First-principles data

1. amorphous SiO₂ with 4.1 OH/nm², reaction O-H* + Hf(OiPr)4 → O-Hf(OiPr)3* + iPrOH (Hf(OiPr)4 = tetraisopropoxohafnium) at a full inhibitor layer of (dimethylamino)trimethylsilane (bound by SiMe3(NMe2) + H* → SiC3H9* + C2H7N; 2.8 per nm²), less one molecule per cell,, lateral cell area 1.45 nm², under 10 Pa of gas: transition-state theory on HSE06-D3(BJ)//r2SCAN+rVV10 (remark: not checked against measurements; one patch of a glass that a learned potential made; the slab has a lower form; with estimated vibrations) Ea for desorption of the gaseous product (Arrhenius, 250 °C) 0.88 eV, log10 of the rate coefficient for desorption of the gaseous product in s⁻¹ at 250 °C 9.2
2. amorphous Al₂O₃ with 7.2 OH/nm², reaction O-H* + MoO2Cl2 → O-MoO2Cl* + HCl at a full inhibitor layer of HCOOH (bound by HCOOH + OH* → CHO2* + H2O; 4.5 per nm²), less one molecule per cell,, lateral cell area 1.11 nm², under 10 Pa of gas: transition-state theory on rev-vdW-DF2//r2SCAN+rVV10 (remark: not checked against measurements; one patch of a glass that a learned potential made; the slab has a lower form; with estimated vibrations) Ea for desorption of the gaseous product (Arrhenius, 400 °C) 0.31 eV, log10 of the rate coefficient for desorption of the gaseous product in s⁻¹ at 400 °C 12.8
3. β-Si₃N₄(0001) with 6.0 × 10¹⁴ cm⁻² OH and 6.0 × 10¹⁴ cm⁻² NH, reaction O-H* + Hf(MeCp)2Me(OMe) → O-Hf(MeCp)2(OMe)* + CH4 (Hf(MeCp)2Me(OMe) = methoxo(methyl)bis(methylcyclopentadienyl)hafnium), lateral cell area 1.50 nm², under 10 Pa of gas: transition-state theory on optB88-vdW//r2SCAN+rVV10 (remark: not checked against measurements; the slab has a lower form; with estimated vibrations) Ea for desorption of the gaseous product (Arrhenius, 250 °C) 0.20 eV, log10 of the rate coefficient for desorption of the gaseous product in s⁻¹ at 250 °C 10.6
4. clean (111) surface of copper, reaction [C4H9O3P]H* + Hf(OtBu)4 → [C4H9O3P]Hf(OtBu)3* + tBuOH (Hf(OtBu)4 = tetrakis(tert-butoxo)hafnium) at a full inhibitor layer of butylphosphonic acid (bound by BuPO3H2 → PC4H10O3* + ½ H2; 5.4 per nm²), less one molecule per cell,, lateral cell area 1.48 nm², under 10 Pa of gas: transition-state theory on r2SCAN+rVV10 (remark: not checked against measurements; a chelated product may be lower; a product has no bond to the surface, and might desorb; the reference layer relaxed to a lower form; the separated products may be too high; with estimated vibrations) Ea for desorption of the gaseous product (Arrhenius, 250 °C) 0.59 eV, log10 of the prefactor of desorption of the gaseous product in s⁻¹ at 250 °C 13.5, log10 of the rate coefficient for desorption of the gaseous product in s⁻¹ at 250 °C 7.8
5. model native oxide of W: a-WO₃, 4.1 OH nm⁻², reaction O-H* + Mo(NtBu)2(NMe2)2 → O-Mo(NtBu)2(NMe2)* + HNMe2 (Mo(NtBu)2(NMe2)2 = bis(tert-butylimido)bis(dimethylamido)molybdenum), lateral cell area 1.46 nm², under 10 Pa of gas: transition-state theory on rev-vdW-DF2//r2SCAN+rVV10 (remark: not checked against measurements; a structure isn't fully relaxed; an upper limit; one patch of a glass that a learned potential made; other bonds change too; the product isn't quite the equation's) Ea for desorption of the gaseous product (Arrhenius, 250 °C) 1.19 eV, log10 of the rate coefficient for desorption of the gaseous product in s⁻¹ at 250 °C 8.4
6. OH- and H-passivated Si(100)-(2×1) with one of each on every dimer and the OH groups lined up on a single side of the row, reaction O-H* + SiMe3(NMe2) → O-SiMe3* + HNMe2 (SiMe3(NMe2) = (dimethylamino)trimethylsilane), lateral cell area 1.18 nm², under 10 Pa of gas: transition-state theory on optB88-vdW//r2SCAN+rVV10 (remark: not checked against measurements) Ea for desorption of the gaseous product (Arrhenius, 250 °C) 0.31 eV, log10 of the rate coefficient for desorption of the gaseous product in s⁻¹ at 250 °C 12.0
7. amorphous Ta₂O₅ with 4.7 OH/nm², reaction O-H* + HfCp(NMe2)3 → O-Hf(C5H5)(NMe2)2* + HNMe2 (HfCp(NMe2)3 = (cyclopentadienyl)tris(dimethylamido)hafnium), lateral cell area 1.27 nm², under 10 Pa of gas: transition-state theory on ωB97M-V//r2SCAN+rVV10 (remark: not checked against measurements; an upper limit; one patch of a glass that a learned potential made; the slab has a lower form) Ea for desorption of the gaseous product (Arrhenius, 250 °C) 0.91 eV, log10 of the rate coefficient for desorption of the gaseous product in s⁻¹ at 250 °C 10.0
8. Cu2O(100) with 5.6 bridging OH per nm² (a model of copper's native oxide), reaction O-H* + Hf(OiPr)4 → O-Hf(OiPr)3* + iPrOH (Hf(OiPr)4 = tetraisopropoxohafnium), 1.43 nm² cell, gas at 10 Pa: transition-state theory on optB88-vdW//r2SCAN+rVV10 (remark: not checked against measurements) Ea for desorption of the gaseous product (Arrhenius, 250 °C) 0.68 eV, log10 of the rate coefficient for desorption of the gaseous product in s⁻¹ at 250 °C 11.5
9. hydroxylated monoclinic ZrO2(-111), with 4.5 bridging OH per nm², reaction [C4H11O3P]* + Ru(tmm)(CO)3 → [C4H11O3P]Ru(tmm)(CO)2* + CO (Ru(tmm)(CO)3 = tricarbonyl(trimethylenemethane)ruthenium) at a full inhibitor layer of butylphosphonic acid (bound by BuPO3H2 + OH* → PC4H10O3* + H2O; 4.5 per nm²), less one molecule per cell,, 1.33 nm² cell, gas at 10 Pa: transition-state theory on optB88-vdW//r2SCAN+rVV10 (remark: not checked against measurements; the reference layer relaxed to a lower form; with estimated vibrations) Ea for desorption of the gaseous product (Arrhenius, 250 °C) 0.30 eV, log10 of the rate coefficient for desorption of the gaseous product in s⁻¹ at 250 °C 9.2
10. amorphous HfO2 with 6.7 OH per nm², reaction O-H* + AlMe2(OiPr) → O-AlMe2* + iPrOH (AlMe2(OiPr) = isopropoxodimethylaluminium), 1.19 nm² cell, gas at 10 Pa: transition-state theory on optB88-vdW//r2SCAN+rVV10 (remark: not checked against measurements; one patch of a glass that a learned potential made) Ea for desorption of the gaseous product (Arrhenius, 250 °C) 0.61 eV, log10 of the rate coefficient for desorption of the gaseous product in s⁻¹ at 250 °C 12.2
11. bare C54-TiSi2(001), reaction [C4H7O]* + Ru(tmm)(CO)3 → [C4H7O]Ru(tmm)(CO)2* + CO (Ru(tmm)(CO)3 = tricarbonyl(trimethylenemethane)ruthenium) at a full inhibitor layer of butanal (bound by butanal → C4H7O* + H*; 3.8 per nm²), 1.57 nm² cell, gas at 10 Pa: transition-state theory on rev-vdW-DF2//r2SCAN+rVV10 (remark: not checked against measurements; the slab has a lower form; with estimated vibrations) Ea for desorption of the gaseous product (Arrhenius, 250 °C) 0.88 eV, log10 of the rate coefficient for desorption of the gaseous product in s⁻¹ at 250 °C 7.2
12. amorphous TiO₂ with 4.1 OH/nm², reaction O-H* + HfCl4 → O-HfCl3* + HCl at a full inhibitor layer of trimethoxy(propyl)silane (bound by Si(nPr)(OMe)3 + H* → SiC5H13O2* + CH4O; 2.0 per nm²), less one molecule per cell,, lateral cell area 1.46 nm², under 10 Pa of gas: transition-state theory on optB88-vdW//r2SCAN+rVV10 (remark: not checked against measurements; one patch of a glass that a learned potential made; with estimated vibrations) Ea for desorption of the gaseous product (Arrhenius, 250 °C) 0.54 eV, log10 of the rate coefficient for desorption of the gaseous product in s⁻¹ at 250 °C 10.6